Q: What does HSE06 on r²SCAN geometries give for an In atom (bonded to 5 O at 2.02 to 2.37 Å) in low-density non-crystalline InGaZnO₄ (mass density 5.24 g/cm³) (defect-free, melt-quenched sample 5) (remark: such values missed their lab check, which had only other elements; a learned potential made the glass)?
A: The indium-115 quadrupolar coupling C_Q is -291 MHz.